Computed values

1. Ga3Nb3Ti7Sb3 (P-62m, no. 189), Al_Sb, 1 in 6: HSE (remark: doubtful: it includes the strain energy of another functional's geometry) substitution energy E_sub 0.4 eV
2. FeZnPO5 (P-1, no. 2), Sb_P, 1 in 4: GGA-PBEsol a-axis length 5.536 Å, unit-cell parameter b 5.537 Å, lattice parameter c 6.971 Å, average bond length at the dopant site (4 nearest neighbors) 1.896 Å, relative variation of the volume per atom 3.473 %